Computed values

With r2SCAN+SOC, we obtain for mobile electrons in paraelectric hexagonal GaYO₃ a Seebeck coefficient at 300 K (doping 1e+18 per cm³) of -366 μV/K, a Seebeck coefficient at 300 K (doping 1e+19 per cm³) of -178 μV/K and a Seebeck coefficient at 300 K (doping 1e+20 per cm³) of -54 μV/K.